MnP-type NiSi (001) surface (Pnma, No. 62), 11.2 Å film by r2SCAN meta-GGA → density of states within about 0.2 eV of the Fermi level 0.378 states/eV per atom
MoW2Ta2 (010) surface (Fmm2, No. 42), 4.6 Å film by r2SCAN meta-GGA (remark: doubtful) → density of states within about 0.2 eV of the Fermi level 1.158 states/eV per atom
CdO (001) surface (Fm-3m, No. 225), 16.5 Å film by DFT (PBEsol) → density of states within about 0.2 eV of the Fermi level 0.051 states/eV per atom
ordered Zr0.5Ti0.5Si (Pmc2_1, No. 26) by PW91 → density of states within about 0.2 eV of the Fermi level 0.294 states/eV per atom